formula & space group & functional & result \\
\hline
C18H24Cl2N4O2 & P-1 & r2SCAN+rVV10 & electron occupation of the 2p subshell per carbon atom 2.8; VBM-referenced center of mass of the occupied C 2p partial DOS -4.67 eV; electron occupation of the 1s subshell per hydrogen atom 0.6; VBM-referenced center of mass of the occupied H 1s partial DOS -5.62 eV; electron occupation of the 2p subshell per oxygen atom 5.0; VBM-referenced center of mass of the occupied O 2p partial DOS -3.72 eV \\
Cu2Rh2La3Ge4 & Immm, no. 71 & DFT-r2SCAN & electron occupation of the 3d subshell per copper atom 9.7; normalized first moment of the occupied Cu 3d projected density of states about EF -3.41 eV; electron occupation of the 4s subshell per germanium atom 1.4; normalized first moment of the occupied Ge 4s projected density of states about EF -8.94 eV; electron occupation of the 4p subshell per germanium atom 3.0; normalized first moment of the occupied Ge 4p projected density of states about EF -2.89 eV \\
Mn(H2PO4)2·2H2O & P21/c, no. 14 & r2SCAN+U+rVV10 & electron occupation of the 2p subshell per oxygen atom 5.0; VBM-referenced center of mass of the occupied O 2p partial DOS -4.50 eV \\
Ga2MgTeO6 & C2/c, no. 15 & DFT-r2SCAN & electron occupation of the 5p subshell per tellurium atom 1.8; VBM-referenced center of mass of the occupied Te 5p partial DOS -4.92 eV; electron occupation of the 2p subshell per oxygen atom 5.0; VBM-referenced center of mass of the occupied O 2p partial DOS -3.07 eV \\
CuLaC & C2/m, no. 12 & DFT-r2SCAN & electron occupation of the 5d subshell per lanthanum atom 2.0; normalized first moment of the occupied La 5d projected density of states about EF -2.75 eV; electron occupation of the 4f subshell per lanthanum atom 0.2; normalized first moment of the occupied La 4f projected density of states about EF -2.30 eV; electron occupation of the 3d subshell per copper atom 9.7; normalized first moment of the occupied Cu 3d projected density of states about EF -3.13 eV \\
Ca2Rh5B2Bi & P4/mbm, no. 127 & DFT-r2SCAN & electron occupation of the 4d subshell per rhodium atom 8.4; normalized first moment of the occupied Rh 4d projected density of states about EF -2.60 eV; electron occupation of the 2p subshell per boron atom 2.4; normalized first moment of the occupied B 2p projected density of states about EF -3.96 eV; electron occupation of the 6s subshell per bismuth atom 1.7; normalized first moment of the occupied Bi 6s projected density of states about EF -11.79 eV \\
Ga2In4Mg5 & Pbam, no. 55 & DFT-r2SCAN & electron occupation of the 4p subshell per gallium atom 2.9; normalized first moment of the occupied Ga 4p projected density of states about EF -3.00 eV \\
C8H18N2O4 & C2/m, no. 12 & r2SCAN+rVV10 & electron occupation of the 2p subshell per carbon atom 2.7; VBM-referenced center of mass of the occupied C 2p partial DOS -4.83 eV; electron occupation of the 1s subshell per hydrogen atom 0.6; VBM-referenced center of mass of the occupied H 1s partial DOS -5.15 eV; electron occupation of the 2p subshell per oxygen atom 4.7; VBM-referenced center of mass of the occupied O 2p partial DOS -2.44 eV \\
Au5Sn2Ge2 & C2/m & DFT-r2SCAN & electron occupation of the 4s subshell per germanium atom 1.7; normalized first moment of the occupied Ge 4s projected density of states about EF -8.53 eV; electron occupation of the 4p subshell per germanium atom 2.8; normalized first moment of the occupied Ge 4p projected density of states about EF -3.85 eV \\
Al2CdSe2S2 & C2, no. 5 & DFT-r2SCAN & electron occupation of the 4d subshell per cadmium atom 10; VBM-referenced center of mass of the occupied Cd 4d partial DOS -7.55 eV; electron occupation of the 3p subshell per aluminum atom 1.6; electron occupation of the 4p subshell per selenium atom 4.7; VBM-referenced center of mass of the occupied Se 4p partial DOS -1.71 eV; electron occupation of the 3p subshell per sulfur atom 4.9 \\
RhNi4Ca2As3 & P-4m2, no. 115 & DFT-r2SCAN & electron occupation of the 4p subshell per arsenic atom 4.1; normalized first moment of the occupied As 4p projected density of states about EF -4.27 eV \\
YCoCuSi2 & I-4m2 & DFT-r2SCAN & electron occupation of the 4d subshell per yttrium atom 2.3; normalized first moment of the occupied Y 4d projected density of states about EF -2.93 eV; electron occupation of the 3d subshell per cobalt atom 7.9; normalized first moment of the occupied Co 3d projected density of states about EF -2.41 eV; electron occupation of the 3d subshell per copper atom 9.7; normalized first moment of the occupied Cu 3d projected density of states about EF -4.13 eV \\
Zr9O2N4 & P-3c1, no. 165 & DFT-r2SCAN & electron occupation of the 4d subshell per zirconium atom 2.7; normalized first moment of the occupied Zr 4d projected density of states about EF -2.47 eV; electron occupation of the 2p subshell per oxygen atom 4.9; normalized first moment of the occupied O 2p projected density of states about EF -6.86 eV; electron occupation of the 2p subshell per nitrogen atom 4.1; normalized first moment of the occupied N 2p projected density of states about EF -4.85 eV \\
YbKRb2F6 & P21/c, no. 14 & DFT-r2SCAN & electron occupation of the 4p subshell per rubidium atom 5.9; VBM-referenced center of mass of the occupied Rb 4p partial DOS -8.96 eV; electron occupation of the 3p subshell per potassium atom 6.0; VBM-referenced center of mass of the occupied K 3p partial DOS -11.15 eV; electron occupation of the 5d subshell per ytterbium atom 1.0; VBM-referenced center of mass of the occupied Yb 5d partial DOS -3.39 eV \\
Ga6Pt2Pd & P-3m1, no. 164 & DFT-r2SCAN & electron occupation of the 4p subshell per gallium atom 2.0; normalized first moment of the occupied Ga 4p projected density of states about EF -3.88 eV \\
C4H4N8 & P21/c, no. 14 & r2SCAN+rVV10 & electron occupation of the 2p subshell per carbon atom 2.8; VBM-referenced center of mass of the occupied C 2p partial DOS -4.50 eV; electron occupation of the 1s subshell per hydrogen atom 0.7; VBM-referenced center of mass of the occupied H 1s partial DOS -6.20 eV; electron occupation of the 2p subshell per nitrogen atom 3.0; VBM-referenced center of mass of the occupied N 2p partial DOS -4.28 eV \\
Mo2CoPt & Pmmm & DFT-r2SCAN & electron occupation of the 4d subshell per molybdenum atom 5.3; normalized first moment of the occupied Mo 4d projected density of states about EF -2.89 eV; electron occupation of the 3d subshell per cobalt atom 7.7; normalized first moment of the occupied Co 3d projected density of states about EF -2.48 eV; electron occupation of the 5d subshell per platinum atom 8.8; normalized first moment of the occupied Pt 5d projected density of states about EF -4.38 eV \\
Al4NiThSi2 & P4/mmm, no. 123 & DFT-r2SCAN & electron occupation of the 3p subshell per aluminum atom 2.1; normalized first moment of the occupied Al 3p projected density of states about EF -4.43 eV; electron occupation of the 3p subshell per silicon atom 2.9; normalized first moment of the occupied Si 3p projected density of states about EF -3.97 eV \\
GaCuIrNb & F-43m, no. 216 & DFT-r2SCAN & electron occupation of the 4s subshell per gallium atom 1.1; VBM-referenced center of mass of the occupied Ga 4s partial DOS -7.73 eV; electron occupation of the 4p subshell per gallium atom 2.6; VBM-referenced center of mass of the occupied Ga 4p partial DOS -3.86 eV \\
AgTeSe2 & I4/mmm, no. 139 & DFT-r2SCAN & electron occupation of the 4p subshell per selenium atom 4.3; normalized first moment of the occupied Se 4p projected density of states about EF -3.41 eV \\
C16H20CoN14 & P-1, no. 2 & r2SCAN+rVV10 & electron occupation of the 3d subshell per cobalt atom 7.3; VBM-referenced center of mass of the occupied Co 3d partial DOS -1.91 eV; electron occupation of the 2p subshell per carbon atom 2.4; VBM-referenced center of mass of the occupied C 2p partial DOS -6.05 eV; electron occupation of the 2p subshell per nitrogen atom 3.6; VBM-referenced center of mass of the occupied N 2p partial DOS -4.77 eV \\
AlGaTi4 & C2/m, no. 12 & DFT-r2SCAN & electron occupation of the 3p subshell per aluminum atom 2.5; normalized first moment of the occupied Al 3p projected density of states about EF -2.54 eV \\
C22H30N4O2 & P-1, no. 2 & r2SCAN+rVV10 & electron occupation of the 2p subshell per nitrogen atom 3.2; VBM-referenced center of mass of the occupied N 2p partial DOS -5.01 eV \\
Pt2HfY2 & P4/mbm, no. 127 & DFT-r2SCAN & electron occupation of the 4d subshell per yttrium atom 2.0; normalized first moment of the occupied Y 4d projected density of states about EF -2.28 eV; electron occupation of the 5d subshell per hafnium atom 2.9; normalized first moment of the occupied Hf 5d projected density of states about EF -2.35 eV; electron occupation of the 5d subshell per platinum atom 8.9; normalized first moment of the occupied Pt 5d projected density of states about EF -3.86 eV \\
In5Mg3 & Cm, no. 8 & DFT-r2SCAN & electron occupation of the 5s subshell per indium atom 1.4; normalized first moment of the occupied In 5s projected density of states about EF -5.16 eV; electron occupation of the 5p subshell per indium atom 2.4; normalized first moment of the occupied In 5p projected density of states about EF -3.12 eV \\
W2UAg2O10 & Pnma, no. 62 & DFT-r2SCAN & electron occupation of the 5d subshell per tungsten atom 3.1; VBM-referenced center of mass of the occupied W 5d partial DOS -5.34 eV; electron occupation of the 2p subshell per oxygen atom 4.7; VBM-referenced center of mass of the occupied O 2p partial DOS -3.64 eV \\
ZnCd2Te3 & Cc, no. 9 & r2SCAN+rVV10 & electron occupation of the 5p subshell per tellurium atom 5.1; VBM-referenced center of mass of the occupied Te 5p partial DOS -2.14 eV \\
PtPdCoV & I-4m2, no. 119 & DFT-r2SCAN & electron occupation of the 3d subshell per vanadium atom 3.8; normalized first moment of the occupied V 3d projected density of states about EF -2.15 eV; electron occupation of the 3d subshell per cobalt atom 7.7; normalized first moment of the occupied Co 3d projected density of states about EF -2.49 eV; electron occupation of the 4d subshell per palladium atom 9.2; normalized first moment of the occupied Pd 4d projected density of states about EF -3.72 eV \\
PaLaK2Te4 & P2/m, no. 10 & r2SCAN+rVV10 & electron occupation of the 5f subshell per protactinium atom 1.9; normalized first moment of the occupied Pa 5f projected density of states about EF -0.69 eV; electron occupation of the 5s subshell per tellurium atom 1.7; normalized first moment of the occupied Te 5s projected density of states about EF -11.56 eV; electron occupation of the 5p subshell per tellurium atom 4.7; normalized first moment of the occupied Te 5p projected density of states about EF -3.18 eV \\
SnRh2LaAs & P4/nmm, no. 129 & DFT-r2SCAN & electron occupation of the 4p subshell per arsenic atom 3.4; normalized first moment of the occupied As 4p projected density of states about EF -3.96 eV \\
CoOs2F12 & P-1 & r2SCAN+U+rVV10 & electron occupation of the 3d subshell per cobalt atom 7.1; VBM-referenced center of mass of the occupied Co 3d partial DOS -2.55 eV; electron occupation of the 5d subshell per osmium atom 5.0; VBM-referenced center of mass of the occupied Os 5d partial DOS -4.40 eV; electron occupation of the 2p subshell per fluorine atom 5.5; VBM-referenced center of mass of the occupied F 2p partial DOS -4.31 eV \\
Mn2BiSrO6 & I4mm, no. 107 & r2SCAN+U & electron occupation of the 6s subshell per bismuth atom 1.8; normalized first moment of the occupied Bi 6s projected density of states about EF -9.47 eV; electron occupation of the 6p subshell per bismuth atom 1.3; normalized first moment of the occupied Bi 6p projected density of states about EF -4.32 eV; electron occupation of the 3d subshell per manganese atom 4.8; normalized first moment of the occupied Mn 3d projected density of states about EF -4.39 eV \\